First-principles data

cubic Ca6TiO8 in #225 by r²SCAN -> energy of formation -3.3 eV per atom